At the DFT (PBEsol) level, the (010) surface of SiGe (Imm2) (3.9 Å film, hydrogen-capped) shows a centre-to-centre vertical distance between the film's highest and lowest atoms other than hydrogen of 1.928 angstrom and a shortest distance between non-H atoms of 2.358 angstrom.